Computed values

| formula | space group | system | method | remark | result |
|---|---|---|---|---|---|
| RbFeS2O8 | P-3 | neutral S interstitial, 36-atom cell | HSE | not the ground state | computed max. energy gap near E_F 2.045 eV; computed E_LUMO − E_HOMO 2.045 eV; total magnetic moment per cell 15 Bohr magnetons; highest spin moment of any atom 4.226 Bohr magnetons |
| Zr3O | R-3c, no. 167 | Bi_Zr center, substituted fraction x = 1/24 | LDA (VWN) | - | DOS within ~0.4 eV of E_F 0.695 states/eV per atom |
| Sr2CaAg6 | P6/mmm | - | GGA-PBEsol | - | volume per atom 25 Å^3/atom |
| SrScPd2Al | I-4m2 | Ga substituting for Al, 1 in 5 | PET-OMAD-S (machine-learned potential) | - | substitution energy 0.0 eV |
| Cu2ZnGeTe4 | I-4 | - | PBE0 | - | computed E_LUMO − E_HOMO 1.321 eV |
| Pb3Ba | R-3m, no. 166 | (0001) slab, 14.3 Å thick | optB88-vdW | doubtful: it includes the strain energy of another functional's geometry | surface energy 0.5 J m-2 |
| MoN (molybdenum mononitride) | P3m1, no. 156 | Si_Mo center, substituted fraction x = 1/18 | SG4 | - | DOS within ~0.4 eV of E_F 0.519 states/eV per atom |
| ZnMg2SSe2 | Cmc21, no. 36 | (100) slab, 6.2 Å thick | HSE | - | computed band gap 3.5 eV |
| Hf2CN4 | P-3m1, no. 164 | (11-20) slab, 3.5 Å thick | HISS+SOC | - | computed lowest direct bandgap 3.132 eV |
| MoW3Ta3 | R3m, no. 160 | - | MACE-MPA-0 (machine-learned potential) | - | E_form -0.1 eV atom⁻¹ |
| GaAlSc6O2 | Fmmm, no. 69 | - | r²SCAN | - | E_form -1.5 eV atom⁻¹ |
| NiCaCN | P4/nmm, no. 129 | B_N center, substituted fraction x = 1/8 | PBEsol+DMFT | - | maximum dynamically screened moment of a d shell in the paramagnetic state 0.023 Bohr magnetons; largest instantaneous d-electron local moment 0.829 Bohr magnetons |
| B2 RuTi | - | - | WC | - | DOS within ~0.4 eV of E_F 0.299 states/eV per atom |
| Sn2Ta | P3112, no. 151 | V_Sn^{×} center, calculated in a cell of 27 atoms | HSE | - | DOS within ~0.4 eV of E_F 0.328 states/eV per atom |
| Zn4Pd3AgBa2 | C222, no. 21 | - | HSE | - | volume per atom 22 Å^3/atom |
| In3Ir2TiZr2 | Amm2, no. 38 | (010) slab, 6.4 Å thick | r²SCAN+SOC | - | DOS within ~0.2 eV of E_F 0.808 states/eV per atom |